At the PET-OMat-S (machine-learned potential) level, the (11-20) surface plane of hexagonal SrAuP [P6_3/mmc, no. 194] (6.5 Å thin film) shows a surface energy of 0.75 J/m².